Calculated properties

| crystal | system | functional | remark | result |
|---|---|---|---|---|
| In-Ga-O in the amorphous phase (In:Ga at. ratio 1:5) | Ga atom (bonded to 6 O; to 5 O without the defect; 3.88 Å from the defect) at interstitial H (charge -1; as H on metal; nearest metals Ga at 1.6 Å, In at 2.1 Å, Ga at 3.0 Å, Ga at 3.0 Å and Ga at 3.3 Å) | r²SCAN | such values missed their lab check; a learned potential made the glass; usually not the lowest form at this charge; the sign means little, as η is near 1 | ⁷¹Ga quadrupole coupling C_Q (eQV_zz/h) -4.3 MHz; asymmetry parameter η of the electric field gradient tensor 0.93 |
| Ga-Zn-O in the amorphous phase (Ga:Zn at. ratio 2:1) | Ga atom (bonded to 4 O; 3.34 Å from the defect) at an O vacancy holding one H (charge -1; as H on metal; the missing O was bonded to 2 Ga and 2 Zn; nearest metals Ga at 1.8 Å, Zn at 2.1 Å, Zn at 2.1 Å, Ga at 2.4 Å and Ga at 3.3 Å) | HSE06 on r2SCAN geometries | such values missed their lab check; a learned potential made the glass; metals trap two of the electrons; includes a lasting rearrangement of the glass | ⁷¹Ga quadrupole coupling C_Q (eQV_zz/h) 22.9 MHz |